Computed values

[HSEsol] 1T-zirconium(IV) sulfide: ΔEf = -1.76 eV atom⁻¹ [measured: formation enthalpy = -577.39 kJ/mol (α, 298 K)]
[B3LYP] zinc gallate spinel: highest Γ-point phonon frequency including LO-TO splitting = 698 cm^-1